First-principles data

According to r2SCAN, tetragonal RuRh₄Ga₅ (space group P4/m, #83) has an energy required to release solid Ga of 1.02 eV per atom.